Crystal & System & Method & Remark & Result \\
\hline
the reaction CH3C(CH2)CH2* → tmm* + H* on Ru(10-15) & tmm: trimethylenemethane & RPBE//rev-vdW-DF2 & - & activation energy from the adsorbed reactant 0.60 eV \\
reaction Ti(N(CH3)2)4* → Ti(N(CH3)2)3* + N(CH3)2* on Si-terminated C49-TiSi2(021) (axes a < c < b) & - & r2SCAN+rVV10//rev-vdW-DF2 & the same calculation in rev-vdW-DF2 missed its lab check & activation energy from the adsorbed reactant 0.41 eV; transition-state level on the energy profile, with the gas-phase reactant as zero -1.65 eV \\
SiH3N(CH3)2* ⟶ SiH2N(CH3)2* + H* dissociation on the mixed Ru/Si-terminated (110) facet of RuSi (CsCl type) & - & RPBE//rev-vdW-DF2 & the saddle has no imaginary mode on a rigid slab; it probably has a faster way to split & activation energy from the adsorbed reactant 0.16 eV; transition-state level on the energy profile, with the gas-phase reactant as zero -0.73 eV \\
the reaction Al(iPr-amd)I* → AlI* + iPr-amd* on Al-terminated θ-CuAl2(001) & iPr-amd: N,N'-diisopropylacetamidinate & r2SCAN+rVV10//rev-vdW-DF2 & the same calculation in rev-vdW-DF2 missed its lab check & activation energy from the adsorbed reactant 0.51 eV \\
reaction MoH2Cp2* → MoHCp2* + H* on Mo(110) precovered with 1.7 (Cp) per nm² & supercell area of 1.75 nm² & rev-vdW-DF2 & this method missed its lab check on clean surfaces' barriers & activation energy from the adsorbed reactant 0.37 eV; transition-state level on the energy profile, with the gas-phase reactant as zero -3.78 eV \\
CNH* dissociation into NH* and C* on the Co/Si-terminated CoSi2(110) surface & - & optB88-vdW//rev-vdW-DF2 & the same calculation in rev-vdW-DF2 missed its lab check & activation energy from the adsorbed reactant 1.03 eV \\
the reaction CH3N(CH)CCH* → CH3NCCH* + CH* on Al/Co-terminated CoAl(110) & - & RPBE//rev-vdW-DF2 & - & activation energy from the adsorbed reactant 0.65 eV \\
reaction Mo((CH3)3CN)2(N(CH3)2)* → Mo((CH3)3CN)(N(CH3)2)* + (CH3)3CN* on Si-terminated tetragonal MoSi2(112) & - & RPBE//rev-vdW-DF2 & a lower path, on which other bonds change too, may exist & activation energy from the adsorbed reactant 0.92 eV \\
Ta(CH3)2(NH2)Cl2* → Ta(CH3)(NH2)Cl2* + CH3* on the N-terminated ε-TaN(10-11) surface & - & r2SCAN+rVV10//rev-vdW-DF2 & the same calculation in rev-vdW-DF2 missed its lab check & activation energy from the adsorbed reactant 0.38 eV \\
formation of cyclo[C(CH2CH3)CH2CH2CH2CH2]* and H* from cyclo[CH(CH2CH3)CH2CH2CH2CH2]* on the NiAl(110) facet with Al/Ni termination & - & optB88-vdW//rev-vdW-DF2 & the same calculation in rev-vdW-DF2 missed its lab check; the barrier may be too low, as DFT didn't follow the whole path & activation energy from the adsorbed reactant 1.59 eV; transition-state level on the energy profile, with the gas-phase reactant as zero 0.91 eV \\
Al(CH3)3F_ads → Al(CH3)3_ads + F_ads on aluminum-terminated Al3Ta(110) & - & RPBE//rev-vdW-DF2 & only an estimate, as no saddle converged & activation energy from the adsorbed reactant 0.63 eV \\
reaction Sc(Me-amd)Cp2* → Sc(cyclo[CCHCHCHCH])(Me-amd)(Cp)* + H* on Al/Sc-terminated Al3Sc(111) & Me-amd: N,N'-dimethylacetamidinate & RPBE//rev-vdW-DF2 & a lower path, on which other bonds change too, may exist; the reactant is unbound in this method, so this means little & activation energy from the adsorbed reactant 1.38 eV \\